First-principles data

RPBE predicts that the (11-20) surface of ScTaC2 (space group R-3m) (9.5 Å film) (remark: doubtful: it includes the strain energy of another functional's geometry) has a specific surface energy of 3.0 J/m^2.
PET-OMat-S (machine-learned potential) predicts that a (100)-oriented YAg2 surface (space group I4/mmm) (slab thickness = 3.6 Å) has a specific surface energy of 1.1 J/m^2.
GGA-PBE predicts that a (110)-oriented W4Mo surface (space group C2/m) (slab thickness = 4.2 Å) has a specific surface energy of 3.3 J/m^2.
PET-OMat-S (machine-learned potential) predicts that a (11-20)-oriented PbSnSSe surface (space group R3m) (slab thickness = 8.5 Å) has a specific surface energy of 0.2 J/m^2.
GGA-PBEsol predicts that a (100)-oriented W2Mo5 surface (space group C2/m) (slab thickness = 14.0 Å) has a specific surface energy of 3.7 J/m^2.
PET-MAD-S 1.6 (machine-learned potential) predicts that a (11-20)-oriented Si3CGe2 surface (space group P3m1) (slab thickness = 5.5 Å) has a specific surface energy of 0.9 J/m^2.
PET-OMat-S (machine-learned potential) predicts that a (111)-oriented cubic palladium diselenide surface (slab thickness = 3.6 Å) has a specific surface energy of 0.6 J/m^2.
PET-OMat-S (machine-learned potential) predicts that a (110)-oriented half-Heusler MgNiBi surface (space group F-43m) (slab thickness = 6.7 Å) has a specific surface energy of 0.8 J/m^2.
r²SCAN gives a (010)-oriented orthorhombic platinum monogermanide surface (slab thickness = 9.2 Å) a specific surface energy of 1.3 J/m^2.
PET-OMat-S (machine-learned potential) gives a (110)-oriented NiSiAs surface (space group F-43m) (slab thickness = 9.9 Å) a specific surface energy of 0.7 J/m^2.
AM05 gives the (11-20) surface of Ca2PI (space group R-3m) (8.6 Å film) (remark: doubtful: it includes the strain energy of another functional's geometry) a specific surface energy of 0.7 J/m^2.
RPBE+D3 predicts that a (110)-oriented surface of tin(IV) sulfide (SnS2) (space group I-42d) (slab thickness = 9.5 Å) (remark: doubtful: it includes the strain energy of another functional's geometry) has a specific surface energy of 0.7 J/m^2.
RPBE gives a (11-20)-oriented Ga2NAs surface (space group P3m1) (slab thickness = 3.6 Å) (remark: doubtful: it includes the strain energy of another functional's geometry) a specific surface energy of 0.0 J/m^2.
As measured, the (110) surface of ZnTe (F-43m) has a surface energy of 0.56 J/m² ((110) face, fracture energy, fracture experiments). bond-order (force field) predicts that the (110) surface of ZnTe (space group F-43m) (10.9 Å film) has a specific surface energy of 0.7 J/m^2.
PET-MAD-S 1.6 (machine-learned potential) gives a (11-20)-oriented surface of cadmium metaarsenate (CdAs2O6) (space group P-31m) (slab thickness = 9.8 Å) a specific surface energy of 1.2 J/m^2.
GGA-PBEsol predicts that a (100)-oriented AuSn2Sb2 surface (space group Aea2) (slab thickness = 9.9 Å) has a specific surface energy of 0.3 J/m^2.